DFT results

SevenNet-l3i5 (machine-learned potential) gives LiCu2F4 (space group Fd-3m) a V/N of 11.8 Å³ per atom.

HSE12s predicts that Hf3Pd2Al3 (space group P-62m) (under uniaxial strain of -2% in the [1-100] direction) has an electronic density of states near the Fermi level (within about 0.2 eV) of 0.452 states/eV per atom, an E(ε) − E(0) of 2.580 meV atom⁻¹ and a σ (uniaxial, tension positive) of -2.234 GPa.

HISS predicts that C2F3N (space group Cmc21) (at 3 GPa) has a calculated min. direct gap of 9.594 eV and a directional harmonic mean hole mass ⟨1/mh*⟩⁻¹ of 4.736 m_0.

RPA@r2SCAN predicts that MgSnF6 (space group P312) has a ΔEf of -3.08 eV/atom.

HSE06+BSE gives SrCaO2 (space group P-3m1) a binding energy of the first direct exciton of 0.588 eV and a refractive index n at 589 nm with electron-hole interaction of 2.067.

DFT-PBEsol predicts that UCd2P2O10 (space group C2/m) has a ΔEf of -2.25 eV/atom.

DFT-PBEsol gives CaCuTe2 (space group P4/mmm) a lowest zone-center optical phonon frequency (negative if imaginary) of -41.71 1/cm, a R(589 nm) of 38.10 %, an index of refraction at 589 nm of 3.102, an extinction coefficient k at 589 nm of 1.794, an index of refraction at 193 nm of 1.440 and an extinction coefficient k at 193 nm of 1.967.

DFT-PBEsol gives BaLuP2O8 (space group P-3m1) (-1% equibiaxial strain in (0001)) a V/N of 15.3 Å³ per atom.

PBEsol+DMFT gives Sc2CuGeO5 (space group P3m1) a largest paramagnetic-state d-shell local moment at long times of 0.005 μ_B, an instantaneous d-shell moment (maximum over sites) of 0.205 μ_B and a quasi-particle mass in units of the bare band mass of 1.000.

HSE06+D3(BJ) predicts that C10H6Cl2AgI4N2 (space group P-1) has an electronic density of states near the Fermi level (within about 0.4 eV) of 0.112 states/eV per atom.

DFT-HSE06 predicts that CoPtAl2 (space group P2_1) (under uniaxial strain of +1.5% in the [100] direction) has a calculated electronic band gap of 0.00 eV.

DFT-r2SCAN predicts that RbCl2 (space group I4/mmm) has a V/N of 35.3 Å³ per atom.

MACE-MPA-0 (machine-learned potential) gives HfGeSi2O8 (space group Pm) a V/N of 9.5 Å³ per atom.

r2SCAN+rVV10 gives PbSnSe2 (space group Amm2) (under uniaxial strain of +2% in the [010] direction) a V/N of 27.7 Å³ per atom.

DFT-r2SCAN predicts that Ba3Mg2Cu2Bi4 (space group P-3m1) (-1% equibiaxial strain in (0001)) has an E(ε) − E(0) of 2.119 meV atom⁻¹ and an average of the two in-plane principal stresses (tension taken as positive) of -0.966 GPa.

DFT-PBEsol gives Bi2GeN2O2 (space group P-3m1) a conduction-band effective mass of 0.41 m_0.

WC predicts that KH2PO3Te (space group Cm) has a ΔEf of -1.39 eV/atom.

MACE-MPA-0+D3(BJ) (machine-learned potential) predicts that Pb3Mg2S4Se (space group R3m) has a c44 of 43.49 GPa, an isotropic Poisson ratio (VRH) of 0.293, a longitudinal acoustic velocity (polycrystalline average) of 3.953 km/s, a transverse sound velocity vt of the polycrystalline aggregate of 2.137 km/s and a Debye temperature ΘD from the average sound velocity of 250.0 K.

DFT-PBEsol predicts that SrPbH6 (space group R-3) has a c33 of 123.1 GPa, a c44 of 7.53 GPa, an isotropic Poisson ratio (VRH) of 0.242, a longitudinal acoustic velocity (polycrystalline average) of 3.041 km/s, a transverse sound velocity vt of the polycrystalline aggregate of 1.775 km/s and a Debye temperature ΘD from the average sound velocity of 260.7 K.

PET-OMat-S (machine-learned potential) predicts that FeCo3Si2 (space group C2/m) (C2/m ordering, 41% unlike pairs) (remark: doubtful) has a relative energy taking the C2/m atomic ordering with 47% unlike-species pairs as zero of 53.58 meV atom⁻¹.

PBEsol+DMFT gives CaMgRh2Si2 (space group P-3m1) a largest paramagnetic-state d-shell local moment at long times of 0.050 μ_B, an instantaneous d-shell moment (maximum over sites) of 1.089 μ_B and a quasi-particle mass in units of the bare band mass of 1.049.

DFT-r2SCAN gives Ir8Li3MgGe4 (space group I4/mmm) an electronic density of states near the Fermi level (within about 0.4 eV) of 0.209 states/eV per atom.

DFT-PBEsol predicts that Zr3Pd2PtIn3 (space group P-62m) has a lowest zone-center optical phonon frequency (negative if imaginary) of 79.96 1/cm.

r2SCAN+D3(BJ) predicts that PAt3 (space group R-3) (-0.75% equibiaxial strain in (0001)) has a directional harmonic mean hole mass ⟨1/mh*⟩⁻¹ of 1.497 m_0.

GAM predicts that Cs2UO4 (space group I4/mmm) (remark: without LO-TO splitting) has a highest Γ-point phonon frequency of 658 1/cm.

DFT-r2SCAN gives Ag2HgBr2I2 (space group P1) a transverse sound velocity vt of the polycrystalline aggregate of 0.855 km/s and a Debye temperature ΘD from the average sound velocity of 87.59 K.

SevenNet-0 (machine-learned potential) predicts that K3NaAu2Sb2 (space group Pm) has a lowest zone-center optical phonon frequency (negative if imaginary) of 29.54 1/cm.

DFT-r2SCAN gives PtCuAl (space group Imma) a V/N of 13.4 Å³ per atom.

DFT-PBEsol gives Hf3Ir2PdGaAl2 (space group Amm2) (remark: doubtful: the k-mesh, or the interpolation on it, may be too coarse) an index of refraction at 589 nm of 3.491.

DFT-PBEsol predicts that In9GaPb2 (space group P4/mmm) (+1.5% equibiaxial strain in (010)) (remark: doubtful) has an E(ε) − E(0) of 2.979 meV atom⁻¹.

DFT-HSE06 gives PuGa (space group P4/mmm) (remark: not the ground state) a calculated electronic band gap of 0.00 eV.

DFT-r2SCAN gives Sc4SnSe3 (space group Cmmm) ((010) in-plane biaxial strain of -2.25%, no out-of-plane cell relaxation) an electronic density of states near the Fermi level (within about 0.2 eV) of 0.426 states/eV per atom and an average of the two in-plane principal stresses (tension taken as positive) of -5.443 GPa.